Simulation summary

K3LaBi2S6 [C2/m] was studied in r2SCAN+rVV10, where its quadrupole coupling size (Bi) equals 8.25 MHz and its highest NQR line (Bi) equals 1.37 MHz.
Within r2SCAN, NbTcP [Pnma, No. 62] is found to have a permittivity at 633 nm (ε1) of 8.3 and a permittivity at 633 nm (ε2) of 27.
Within r2SCAN+U, BaFe2AmO5 [P4/mmm, No. 123] is found to have a states at the Fermi level per eV per atom of its element (Ba 5d) of 0.001, a states at the Fermi level per eV per atom of its element (Fe 3d) of 0.20, a states at the Fermi level per eV per atom of its element (Am 6d) of 0.019, a states at the Fermi level per eV per atom of its element (Am 5f) of 0.033 and a states at the Fermi level per eV per atom of its element (O 2p) of 0.014.
Zr2Ni2InSb [Pm] was studied in r2SCAN shifted to the HSE06 gap+SOC, where its refractive index at 589 nm (at 14° from a) equals 4.41, its refractive index at 589 nm (along b) equals 4.62 and its refractive index at 589 nm (at 33° from c) equals 4.59.
Within r2SCAN+U, LiCa3FeO6 [R-3c] is found to have a formation energy of -2.55 eV per atom.
Sr2Rh4PtB4 [Fmmm, No. 69] was studied in r2SCAN, where its states at the Fermi level per eV per atom of its element (Sr 4d) equals 0.062, its states at the Fermi level per eV per atom of its element (Rh 4d) equals 0.092, its states at the Fermi level per eV per atom of its element (Pt 5d) equals 0.11 and its states at the Fermi level per eV per atom of its element (B 2p) equals 0.082.
Within r2SCAN, the 121Sb Mössbauer spectrum of ScZr2Sb2 [P4/mbm, No. 127] is found to have an isomer shift against InSb (Sb) of 1.88 mm/s, a quadrupole coupling (Sb) of -2.05 mm/s, a field gradient Vzz (Sb) of 4.68 ×10²¹ V/m² and a field gradient's asymmetry (Sb) of 0.40.
Within r2SCAN, Ce4Ni6Al23 [C2/m, No. 12] is found to have a net magnetic moment of 0.00 μB per atom.
Within r2SCAN, Sr2PdAu3 [Pmm2] (remark: metallic, and in good metals electrons carry most of the heat) is found to have a bulk over shear modulus of 3.33, a longitudinal sound speed of 2.94 km/s, a transverse sound speed of 1.36 km/s, a mean sound speed of 1.54 km/s, a Debye temperature of 156 K and a minimum lattice thermal conductivity of 0.37 W/(m K).
Hf4AlGe7 [I-4m2] was studied in r2SCAN, where its permittivity at 633 nm (ε1) equals 7.1 and its permittivity at 633 nm (ε2) equals 30.
Within r2SCAN, ScHfAu4 [P4/mmm] is found to have a states at the Fermi level of 0.22 per eV per atom.
CuVP2S6 [P1, No. 1] was studied in r2SCAN+rVV10, where its mean electron effective mass equals 8.60 electron masses.